N_O in a-InGaZnO4, charge +1, as N bonded to an O, with O bonded to Ga at 2.04 Å, In at 2.22 Å, In at 2.58 Å, and N bonded to Ga at 1.89 Å, Zn at 2.05 Å, In at 2.14 Å; r²SCAN (remark: a learned potential made the glass); O-N bond length 1.524 Å; highest harmonic wavenumber of the defect's atoms, with the host held 787 cm-1; Bader charge of that O -0.90 e; Bader charge of that N -0.90 e